Calculated properties

compound & system & functional & remark & permeation barrier (highest point on the lowest-barrier path through the glass, relative to the free gas) [eV] & energy barrier for diffusion along the easiest path through the glass (highest point minus lowest-energy site) [eV] \\
\hline
glassy Zr$_{2}$Al$_{2}$O$_{7}$ & one triplet O2 molecule, in the limiting constriction of one cell, whose centre lies 1.18 Å from the nearest atom of the undistorted network, shortest contact 1.89 Å for O···Al & PBE0-D3(BJ) on r2SCAN+rVV10 geometries & not checked against measurements; a learned potential made the glass; bonds of the glass change; the search can miss sites where the gas takes an electron or reacts; for the intact gas, which may also react with the glass; the gas is partly an ion, which semilocal DFT favours; some of the gas's spin passes to the glass; a lower path may be missing & 5.52 & 3.71 \\